{"compound": "parallel bilayer of CdCl2 on ZrSe2 in AbC CaB stacking", "system": "sites lettered from the bottom, anions in capitals, strained to a common lattice", "method": "HSE06-D3(BJ) on r2SCAN+rVV10 geometries", "remark": "not checked against measurements; sensitive to the layer spacing, which this method didn't relax", "total energy referenced to the AbC AbC stacking order [meV per unit cell]": 94.49}